Calculated properties

- cubic intermetallic TiCuPtAl (F-43m): PET-OMat-S (machine-learned potential) lowest ω<sub>opt</sub>(Γ) (< 0 if imaginary) 88.92 cm^-1
- Y2ZnIn (Fm-3m), +1% biaxial strain in the (110) plane: LDA mean density of states in a window of roughly ±0.2 eV centred on E<sub>F</sub> 0.774 states/eV per atom, mean carrier speed at the Fermi energy 3.087 10⁵ m/s
- Rh5Cd (P4/mmm), -1.2% uniaxial strain along [110]: HSEsol calculated band gap 0.00 eV
- NbIrP (P-62m): PBEsol (remark: without LO-TO splitting) ω<sub>max</sub>(Γ) 427 cm^-1
- cubic scandium niobium oxide Sc<sub>3</sub>NbO (Pm-3m): r²SCAN+rVV10 mean density of states in a window of roughly ±0.4 eV centred on E<sub>F</sub> 1.034 states/eV per atom
- trigonal SiGe<sub>4</sub>C (P3m1), +2.25% [1-100] uniaxial strain: GFN1-xTB (tight binding) mean density of states in a window of roughly ±0.2 eV centred on E<sub>F</sub> 0.144 states/eV per atom, ΔE vs. the undeformed cell -0.646 meV/atom, σ<sub>uniaxial</sub> (tensile > 0) -0.618 GPa
- Nb3VGa2C2 (P3m1): MS-B86bl mean density of states in a window of roughly ±0.2 eV centred on E<sub>F</sub> 0.472 states/eV per atom
- rhombohedral yttrium palladium silicide YPdSi<sub>2</sub> (R-3m): PBEsol bulk elastic modulus 119 GPa